Calculated properties

| Crystal | Symmetry | System | Theory | Vacuum work function [eV] |
|---|---|---|---|---|
| (10-11) Ni9Ti2Zr surface | R-3m, No. 166 | NSP calculation | r2SCAN meta-GGA | 4.6 |
| ZrMnIr | Imma | (103) surface | r2SCAN meta-GGA | 4.1 |
| HfTaN | P4/nmm | (210) surface | GGA-PBEsol | 3.5 |
| (11-1) Pd16B3 surface | C2/c, No. 15 | - | RPBE | 4.7 |